Simulation summary

La2Ti2SiO9 (C2/m), neutral Va_O (site 7 of 7), 28-atom host supercell by DFT-PBE (remark: doubtful: the moment doesn't fit the electron count, so bands are partly filled on this k-mesh) -> net spin magnetization integrated over the cell 0.500 Bohr magnetons, largest atomic spin magnetic moment 0.181 Bohr magnetons
ordered Hf0.25Zr0.25Ti0.5O2 (Pm), N_O (site 1 of 8), 6.25% N-doped by PBEsol+U -> net spin magnetization integrated over the cell 1 Bohr magnetons, largest atomic spin magnetic moment 0.748 Bohr magnetons
ordered Hg0.5Zn0.5S0.5Se0.5 (R3m), neutral Va_Zn (next to 4 S), 48-atom host supercell by DFT-r2SCAN (remark: doubtful: the moment doesn't fit the electron count, so bands are partly filled on this k-mesh) -> net spin magnetization integrated over the cell 0.507 Bohr magnetons, largest atomic spin magnetic moment 0.048 Bohr magnetons
hexagonal Li3P, Cd_Li (9-fold site), 1-in-54 doping, with +2% equibiaxial strain parallel to (0001) by DFT-r2SCAN (remark: doubtful) -> net spin magnetization integrated over the cell 0.250 Bohr magnetons, largest atomic spin magnetic moment 0.017 Bohr magnetons
ordered Hf0.25Zr0.75O2 (Pmm2), F_O (site 6 of 6), 6.25% F-doped by DFT-PBE (remark: doubtful: the moment doesn't fit the electron count, so bands are partly filled on this k-mesh) -> net spin magnetization integrated over the cell 0.576 Bohr magnetons, largest atomic spin magnetic moment 0.108 Bohr magnetons
ordered Ge0.5Si2.5N4 (R-3m), In_Si (4-fold site), 1-in-20 replacement by DFT-PBE -> net spin magnetization integrated over the cell 0.948 Bohr magnetons, largest atomic spin magnetic moment 0.062 Bohr magnetons
MgO (Fm-3m), neutral Mg vacancy, 32-atom cell by DFT-PBEsol (remark: doubtful: the moment doesn't fit the electron count, so bands are partly filled on this k-mesh) -> net spin magnetization integrated over the cell 1.858 Bohr magnetons, largest atomic spin magnetic moment 0.156 Bohr magnetons
Sr2LaRuO6 (R-3), Ca_La, 1-in-4 replacement by DFT-PBEsol (remark: not the ground state; doubtful) -> net spin magnetization integrated over the cell 11 Bohr magnetons